Calculated properties

PBEsol+DMFT predicts that a (010)-oriented film of Nb3Pd (about 9 Å thick ({110} on the underlying cubic axes)) has a largest lasting moment of a d shell in the paramagnet of 0.228 μB, a largest instantaneous moment of a d shell of 1.806 μB and a mass enhancement of the quasiparticles of 1.149.
PBEsol+DMFT gives the Nb3C2(0001) surface (R-3c) (7.5 Å film) a largest lasting moment of a d shell in the paramagnet of 0.172 μB, a largest instantaneous moment of a d shell of 1.699 μB and a mass enhancement of the quasiparticles of 1.152.
PBEsol+DMFT gives Ti2Pt2InSb (I-42d) a largest lasting moment of a d shell in the paramagnet of 0.000 μB and a largest instantaneous moment of a d shell of 1.600 μB.
PBEsol+DMFT gives the ErMnO3(001) surface (Pnma) (5.2 Å film) a largest lasting moment of a d shell in the paramagnet of 3.845 μB and a largest instantaneous moment of a d shell of 3.939 μB.